Calculated properties

When trigonal Ti2W2AlC3 (space group P3m1, No. 156) ((0001) plane strained biaxially by +1%) is calculated with DFT (r2SCAN), the unit-cell parameter a is 3.078 Å, the cell length c is 23.56 Å, the ρ is 9.045 g/cm^3, the average nearest-neighbour interatomic distance is 2.219 Å, the min. Al–1NN distance is 2.778 Å and the maximum distance from Al to its first-shell neighbors is 3.078 Å.
We ran DFT (PBE) on monoclinic ordered Ta0.5Nb0.5N (space group C2/m, No. 12) and found that its average volume per atom is 11 Å³/atom.